Calculated properties

Crystal	Symmetry	Functional	Result
C8H11Cl2O2PPd	P-1	r2SCAN+rVV10	mean Bader charge (Pd) 0.42 e; mean Bader charge (H) 0.07 e; mean Bader charge (C) -0.01 e; mean Bader charge (P) 2.61 e; mean Bader charge (O) -1.36 e; mean Bader charge (Cl) -0.49 e
hexagonal BiFr2Na	No. 194	r2SCAN+rVV10	mean Bader charge (Fr) 0.58 e; mean Bader charge (Na) 0.74 e; mean Bader charge (Bi) -1.91 e
Mg8Pd2Pt	Immm	r²SCAN	mean Bader charge (Mg) 1.47 e; mean Bader charge (Pd) -3.63 e; mean Bader charge (Pt) -4.47 e
CaAg3Zn8	P3m1	r²SCAN	mean Bader charge (Ca) 1.32 e; mean Bader charge (Ag) -0.21 e; mean Bader charge (Zn) -0.09 e
triclinic C8H5N5	No. 2	r2SCAN+rVV10	mean Bader charge (C) 0.70 e; mean Bader charge (H) 0.13 e; mean Bader charge (N) -1.26 e
orthorhombic Al2PbS2Se2	No. 66	r2SCAN+rVV10	mean Bader charge (Pb) 1.15 e; mean Bader charge (Al) 2.29 e; mean Bader charge (Se) -1.38 e; mean Bader charge (S) -1.49 e
rhombohedral AlGeS	No. 166	r2SCAN+rVV10	mean Bader charge (Al) 2.15 e; mean Bader charge (Ge) -0.58 e; mean Bader charge (S) -1.57 e
orthorhombic Bi4Sc3Zr	No. 65	r2SCAN+rVV10	mean Bader charge (Sc) 1.53 e; mean Bader charge (Zr) 1.50 e; mean Bader charge (Bi) -1.52 e
Cs11RbO3	Pmn21	r2SCAN+rVV10	mean Bader charge (Cs) 0.49 e; mean Bader charge (Rb) -0.83 e; mean Bader charge (O) -1.45 e
trigonal O29P8W3	No. 165	r2SCAN+rVV10	mean Bader charge (W) 3.26 e; mean Bader charge (P) 3.85 e; mean Bader charge (O) -1.40 e
rhombohedral S8SnZr4	No. 166	r²SCAN	mean Bader charge (Zr) 2.05 e; mean Bader charge (Sn) 1.29 e; mean Bader charge (S) -1.19 e
cubic InNi6Sc12	No. 204	r²SCAN	mean Bader charge (Sc) 1.26 e; mean Bader charge (Ni) -1.92 e; mean Bader charge (In) -2.69 e
La2NiAlO6	C2/m	r2SCAN+U	mean Bader charge (La) 2.16 e; mean Bader charge (Ni) 1.47 e; mean Bader charge (Al) 2.59 e; mean Bader charge (O) -1.39 e
tetragonal AuRh2Ta2	No. 127	r²SCAN	mean Bader charge (Ta) 1.44 e; mean Bader charge (Rh) -1.11 e; mean Bader charge (Au) -0.66 e
triclinic As2HgO7Sr	No. 2	r²SCAN	mean Bader charge (Sr) 1.71 e; mean Bader charge (Hg) 1.19 e; mean Bader charge (As) 2.81 e; mean Bader charge (O) -1.22 e
cubic Ni2PdTe4	No. 227	r²SCAN	mean Bader charge (Ni) 0.10 e; mean Bader charge (Pd) -0.25 e; mean Bader charge (Te) 0.01 e
monoclinic Ag3Mg2	No. 12	r²SCAN	mean Bader charge (Mg) 1.53 e; mean Bader charge (Ag) -1.02 e
HfZrB3	Cmcm	r²SCAN	mean Bader charge (Hf) 1.28 e; mean Bader charge (Zr) 1.67 e; mean Bader charge (B) -0.98 e
monoclinic AgAu2Ba8Ni	No. 10	r²SCAN	mean Bader charge (Ba) 0.88 e; mean Bader charge (Ni) -1.81 e; mean Bader charge (Ag) -1.65 e; mean Bader charge (Au) -1.80 e
tetragonal B4CaFe4	No. 86	r²SCAN	mean Bader charge (Ca) 1.39 e; mean Bader charge (Fe) 0.31 e; mean Bader charge (B) -0.65 e
LiPbCeSe3	P21/m	r2SCAN+rVV10	mean Bader charge (Li) 0.87 e; mean Bader charge (Pb) 0.96 e; mean Bader charge (Ce) 1.81 e; mean Bader charge (Se) -1.21 e
monoclinic CsS2Te	No. 13	r2SCAN+rVV10	mean Bader charge (Cs) 0.82 e; mean Bader charge (Te) 0.80 e; mean Bader charge (S) -0.81 e
tetragonal AuLa2Sr	No. 99	r²SCAN	mean Bader charge (Sr) 1.17 e; mean Bader charge (La) 0.28 e; mean Bader charge (Au) -1.72 e
cubic Ge13Nd3Os4	No. 223	r²SCAN	mean Bader charge (Nd) 1.61 e; mean Bader charge (Os) -0.94 e; mean Bader charge (Ge) -0.08 e